Calculated properties

formula, space group, system, method, formation energy [eV per atom]
Th3MnSi5, Imma, -, r2SCAN meta-GGA, -0.66
wolframite indium tantalate, No. 13, -, r2SCANh, -2.65
Ta3In2S6, No. 155, -, r2SCAN+rVV10, -1.07
HfGe4O10, No. 60, -, r2SCAN meta-GGA, -2.17
Al9Ru16Ta7, No. 123, -, r2SCAN meta-GGA, -0.82
WCsO3F, No. 2, -, r2SCAN meta-GGA, -2.59
ScBi2YO8, No. 15, -, r2SCAN+rVV10, -2.24
NaBNH5, Pbca, -, r2SCAN+rVV10, -0.42
FeAs3, No. 204, -, r2SCAN meta-GGA, -0.08
ScInGa2N4, Pc, -, r2SCAN meta-GGA, -0.79
NbO5As, No. 85, -, r2SCAN meta-GGA, -2.11
Y3Ge5Br, Pmmn, -, DFT (PBEsol), -0.88
Ti5Fe4Hg2, I4/mmm, -, r2SCAN meta-GGA, -0.15
ZnCs4Se3, No. 11, -, r2SCAN meta-GGA, -1.25
Zn15BaS16, No. 186, -, r2SCANh, -1.07
V27NbS48, No. 12, -, r2SCAN meta-GGA, -1.14
LaNaOTe, No. 129, -, r2SCAN+rVV10, -2.42
InZn2SbTe2, No. 44, -, r2SCAN+rVV10, -0.39
Sn2Zn3Na2S8, No. 7, -, r2SCAN meta-GGA, -0.85
Al2TeO6, P42/mnm, -, r2SCAN+rVV10, -2.48
Nb18BiSb10Te31, No. 156, -, r2SCAN+rVV10, -0.48
Al7AgF24, No. 2, without spin polarization, r2SCAN0, -3.58
Ti4Sb3O2, No. 123, -, r2SCAN meta-GGA, -1.42
Al3Rb6H4F11, No. 111, -, r2SCAN meta-GGA, -2.65